gas-phase dissociation GaH2(OtBu) → GaH2 + OtBu
functional: PBE0-D3(BJ)//ωB97X-D3(BJ)
remark: not checked against measurements
bond dissociation energy at 0 K: 3.88 eV

gas-phase SnCl₂(C₂H₄) fragmenting into SnCl(C₂H₄) and atomic chlorine
functional: PBE0-D3(BJ)//ωB97X-D3(BJ)
remark: not checked against measurements
bond dissociation energy at 0 K: 3.66 eV

gas-phase dissociation AlH2(NHtBu) → AlH(NHtBu) + H
functional: B2GP-PLYP-D3(BJ)//ωB97X-D3(BJ)
remark: not checked against measurements
bond dissociation energy at 0 K: 3.55 eV

gas-phase dissociation Hf(NMe2)3(OH) → Hf(NMe2)3 + OH
functional: r2SCAN-D4//ωB97X-D3(BJ)
remark: not checked against measurements
bond dissociation energy at 0 K: 5.63 eV

gas-phase fragmentation of Al(SiH₃) into atomic aluminum and SiH₃
functional: ωB97M-V//ωB97X-D3(BJ)
remark: not checked against measurements
bond dissociation energy at 0 K: 2.47 eV

gas-phase dissociation IrCp(CO)(OH2) → IrCp(OH2) + CO
functional: B2GP-PLYP-D3(BJ)//ωB97X-D3(BJ)
remark: not checked against measurements; a ground state's spin is unsure
bond dissociation energy at 0 K: 3.17 eV

the gas-phase dissociation WHF2 → WF2 + H
functional: ωB97M-V//ωB97X-D3(BJ)
remark: not checked against measurements; a ground state's spin is unsure
bond dissociation energy at 0 K: 2.41 eV

the gas-phase dissociation Y(OH)2 → Y(OH) + OH
functional: CCSD(T)//ωB97X-D3(BJ)
remark: not checked against measurements
bond dissociation energy at 0 K: 4.86 eV

gas-phase MgI(NH₂) fragmenting into Mg(NH₂) and atomic iodine
functional: PBE0-D3(BJ)//ωB97X-D3(BJ)
remark: not checked against measurements
bond dissociation energy at 0 K: 3.45 eV

As(OH)₃ → As(OH)₂ + OH (gas phase)
functional: ωB97M-V//ωB97X-D3(BJ)
remark: not checked against measurements
bond dissociation energy at 0 K: 3.89 eV

the gas-phase dissociation HfCpCl → HfCl + Cp
functional: ωB97M-V//ωB97X-D3(BJ)
remark: not checked against measurements; a ground state's spin is unsure; spin-contaminated
bond dissociation energy at 0 K: 4.63 eV

BH₂(PH₃) → BH₂ + PH₃ (gas phase)
functional: ωB97M-V//ωB97X-D3(BJ)
remark: not checked against measurements
bond dissociation energy at 0 K: 1.49 eV